Simulation summary

With a collision-limit estimate on PBE0-D3(BJ), we obtain for the gas-phase reaction W(C6H6)(CO)3 → W(CO)3 + C6H6 (remark: not checked against measurements) a log10 k_∞ (s⁻¹), upper bound, 200 °C of -16.4, a log10 k_∞ (s⁻¹), upper bound, 300 °C of -10.3 and a log10 k_∞ (s⁻¹), upper bound, 400 °C of -6.0.
Calculations on the reaction Al* + F* + HI(g) → AlI* + HF(g) at the added Al atom (originally bonded to 5 F) on α-AlF3(01-12) with one added AlF3 unit (1.92 nm² cell) with HSE06-D3(BJ)//r2SCAN+rVV10 (remark: not checked against measurements) yield a reaction energy of ligand uptake of 0.33 eV.